DFT results

VSi2 (space group P6222), antisite disorder, long-range order parameter 0.76, where 1 is ordered and 0 random / DFT (PBEsol) / closest V···V contact: 2.42 Å / minimum interatomic distance r$_{min}$ for V-Si pairs: 2.35 Å / closest Si···Si contact: 2.37 Å
Al3V (space group I4/mmm), randomly placed V atoms on Al sites, D022 structure, 6.2 per 100 lattice sites, or 8% of the Al sites, begun with parallel moments / DFT (PBEsol) / closest V···V contact: 2.31 Å / minimum interatomic distance r$_{min}$ for V-Al pairs: 2.57 Å / closest Al···Al contact: 2.61 Å